r²SCAN gives tetragonal NbVMo (I4mm, no. 107) a cell volume per atom of 15.6 Å³/atom.

PBEsol gives ilmenite CdSnO3 (R-3) an enthalpy of formation of -1.52 eV/atom.